Computed values

With PET-OMAD-S (machine-learned potential), we obtain for monoclinic InGa₃As₃Sb in Cm a bulk modulus of 55 GPa.

Calculations on the (010) face of orthorhombic HfZr₂N₃ in Immm (4.5 Å film) with DFT (r2SCAN) (remark: doubtful) yield a DOS within ~0.2 eV of EF of 0.444 states/eV per atom.

Calculations on the (100) surface of WMoN2 in Imm2 (4.3 Å film) with PET-OMAD-S (machine-learned potential) yield an E_surf of 2.28 J/m2.

With DFT (PBE), we obtain for F substituting for O in orthorhombic LiO₂ (1 in 16) a lattice constant a of 4.040 Å, a b of 4.956 Å, a lattice parameter c of 2.735 Å, a ⟨dNN⟩ at the dopant site of 1.514 Å and a relative variation of the volume per atom of 2.387 %.

With GFN1-xTB (tight binding), we obtain for a neutral Si vacancy (site 8 of 9) in rhombohedral Si₉C in R3m (40-atom cell) a DOS within ~0.4 eV of EF of 0.231 states/eV per atom.

With DFT (PBEsol), we obtain for a neutral interstitial H atom in trigonal Ga₆P₅As in P3m1 (48-atom cell, from the pure elements) a ΔEf of 1.84 eV.

With PET-OMat-S (machine-learned potential), we obtain for a neutral Si vacancy (site 1 of 2) in orthorhombic ordered Sn₀.₂₅Si₀.₇₅O₂ in Cmmm (24-atom cell, from the pure elements) a ΔEf of 12.73 eV.

With DFT (PBEsol), we obtain for orthorhombic MgCd₂ZnS₄ in Amm2 a formation energy per atom of -0.82 eV per atom.

Calculations on rhombohedral K₂H₆SnO₆ in R3̄ with r2SCAN+D3(BJ) yield a calculated band gap of 4.28 eV.

With DFT (PBEsol), we obtain for Al substituting for Zn (site 3 of 3) in rhombohedral ordered Mg₀.₄Zn₀.₆O in R3m (16.7% Al) a lattice constant a of 3.224 Å, a lattice parameter c of 39.80 Å, an average of the 4 shortest interatomic distances from the doping site of 1.870 Å and a relative variation of the volume per atom of 0.722 %.

With HSE06@PBE, we obtain for rutile ZnF2 in P42/mnm a calculated band gap of 6.10 eV. In experiments on it, the band gap is 7.0 eV.

Calculations on O substituting for P (site 2 of 2) in monoclinic ordered NbAs₀.₂₅P₀.₇₅ in C2 (8.33% O) with DFT (r2SCAN) yield a lattice constant a of 4.734 Å, a b of 11.49 Å, a lattice parameter c of 4.732 Å, an average of the 6 shortest interatomic distances from the doping site of 2.488 Å and a relative variation of the volume per atom of -1.573 %.

Calculations on neutral C on the Sn site in Nb₂CSn MAX phase (32-atom cell) with DFT (PBEsol) yield a mean radial shift ⟨Δr⟩ of the defect's first neighbours (negative if inward) of -0.034 Å and a largest host-atom relaxation distance of 0.130 Å.

With PBE+D3, we obtain for a two-dimensional structure of ordered GaTe₀.₅S₀.₅ (remark: doubtful) an electron affinity (EA) of 4.51 eV.

With PBE0@PBE, we obtain for the (11-20) surface of InAlSb2 in P3m1 (4.5 Å film) a calculated band gap of 2.73 eV.

Calculations on Ni substituting for Co in tetragonal YCoGa₅ in P4/mmm (1 in 4) with r2SCAN+rVV10 yield an energy of substitution of -0.23 eV.